| Compound | System | Method | Remark | Result |
|---|---|---|---|---|
| TiO2(101) (anatase, clean surface) | surface Ti atom (bonded to 5 O, and to O of the adsorbate; 0.9 Å below the adsorbate-free surface's top heavy atom; one of 2 alike) beside intact adsorbed acetylacetone (enol), coverage 0.86 per nm² | r2SCAN ΔSCF on r2SCAN+rVV10 geometries | less sure for a transition metal in a compound | Ti 2p3/2 BE shift from the substrate line (initial-state part only) -0.36 eV |
| p(2×2) asymmetric-dimer reconstruction of clean Si(100) | Ti atom (in C6H18N3Ti; bonded to 3 N, and to Si of the surface) of the adsorbed product of the step Ti(NMe2)4 → Ti(NMe2)3* + NMe2*, coverage 0.85 per nm² | r2SCAN ΔSCF on r2SCAN+rVV10 geometries | not checked against measurements; the product may have lower forms; less sure for a transition metal in a compound | initial-state part of the Ti 2p3/2 shift (relative to Ti bonded to 4 N in gaseous Ti(NMe2)4) 2.34 eV |